Computed values

rhombohedral CdGa4P4Se (R3m) (+1% uniaxial strain along [0001]) was studied in DFT-r2SCAN, where its a-axis length equals 3.898 Å, its c-axis length equals 49.64 Å, its calculated density equals 4.532 g/cc, its average nearest-neighbor distance ⟨d_NN⟩ equals 2.397 Å, its shortest P–neighbor distance in the first coordination shell equals 2.375 Å and its longest P–X distance (X = first-shell neighbor) equals 2.508 Å.